| Compound | Case | Method | net unpaired spin inside the atomic Voronoi polyhedron [electrons] |
|---|---|---|---|
| diamond cubic Si | gold at a substitutional site adjacent to nitrogen at a substitutional site, charge +1, spin 1/2, about C1 symmetry, nucleus: Si with 4 Si at 2.35 to 2.39 Å, 5.97 Å from the atom with the most spin | r²SCAN on HSE06 geometries | 0.022 |